## a-InGaZnO4, H atom (neighbours Zn at 1.67 Å (which has 4 O), In at 1.91 Å (5 O); nearest O at 2.31 and 2.31 Å) with the most spin in its sphere at interstitial H (charge 0; as H on metal; nearest metals Zn at 1.7 Å, In at 1.9 Å, Ga at 2.8 Å, Zn at 2.8 Å and In at 2.9 Å)
LAK on r2SCAN geometries results
remark: a learned potential made the glass; the structure isn't a minimum in HSE06; this form is never the stable one in HSE06
net s spin on the atom (in its PAW sphere): 0.148 electrons

## amorphous indium zinc oxide with an atomic In:Zn ratio of 1:1, H atom (neighbours Zn at 1.76 Å (which has 4 O), Zn at 1.83 Å (4 O); nearest O at 2.39 and 2.43 Å) with the most spin in its sphere at interstitial H (charge 0; as H on metal; nearest metals Zn at 1.8 Å, Zn at 1.8 Å, In at 2.9 Å, In at 3.0 Å and Zn at 3.2 Å)
r²SCAN results
remark: a learned potential made the glass; the structure isn't a minimum in HSE06; this form is never the stable one in HSE06
net s spin on the atom (in its PAW sphere): 0.190 electrons

## amorphous In-Ga-Zn oxide (In:Ga:Zn = 1:3:6), Zn atom (neighbours O at 1.92, 2.03 and 2.06 Å; H at 1.70 Å; nearest metal Zn at 3.16 Å; 1.7 Å from the defect) at an O vacancy holding one H (charge 0; as H on metal; the missing O was bonded to 4 Zn; nearest metals Zn at 2.0 Å, Zn at 2.0 Å, Zn at 2.0 Å, Zn at 2.2 Å and Zn at 3.2 Å)
r²SCAN results
remark: a learned potential made the glass; it may ionize in a larger cell; this form is never the stable one in HSE06
net s spin on the atom (in its PAW sphere): 0.007 electrons
net p spin on the atom (in its PAW sphere): 0.009 electrons
net d spin on the atom (in its PAW sphere): 0.004 electrons

## amorphous indium gallium zinc oxide with an atomic ratio of In:Ga:Zn = 5:1:6, In atom (neighbours O at 2.06, 2.07, 2.13, 2.24 and 2.26 Å; nearest metal Zn at 3.00 Å; 4.82 Å from the defect) at an O vacancy (charge +1; the missing O was bonded to 2 In and 2 Zn; nearest metals In at 2.0 Å, Zn at 2.0 Å, In at 2.5 Å, Zn at 2.7 Å and Zn at 3.1 Å)
LAK on r2SCAN geometries results
remark: a learned potential made the glass; it may ionize in a larger cell; this form is never the stable one in HSE06
net s spin on the atom (in its PAW sphere): 0.006 electrons
net p spin on the atom (in its PAW sphere): 0.002 electrons
net d spin on the atom (in its PAW sphere): 0.000 electrons